Within r²SCAN on r²SCAN+rVV10 geometries, a free-standing (100) slab of monoclinic (P21/c) HfO2 with 6 cation layers (with 1 HF taken up on each face per 27 Å² cell) (remark: not checked against measurements; sensitive to the arrangement of H) is found to have an unsigned vacuum potential jump ΔV_vac between opposite faces of 0.00 eV.
a free-standing (-101) film of 8 cation layers cut from monoclinic (P21/c) Hf0.5Zr0.5O2 (Hf and Zr in alternate planes, with 1 HF taken up on each face per 35 Å² cell) was studied in r²SCAN on r²SCAN+rVV10 geometries (remark: not checked against measurements; sensitive to the arrangement of H), where its unsigned vacuum potential jump ΔV_vac between opposite faces equals 0.00 eV.
Within HSE06 on r²SCAN+rVV10 geometries, a free-standing (100) slab of monoclinic (P21/c) ZrO2 with 6 cation layers (with 1 H2O taken up on each face per 28 Å² cell) (remark: not checked against measurements; sensitive to the arrangement of H) is found to have an unsigned vacuum potential jump ΔV_vac between opposite faces of 0.00 eV and an ionisation energy minus that of the adsorbate-free film (taken from the bulk valence band edge, mean of both sides) of -0.83 eV.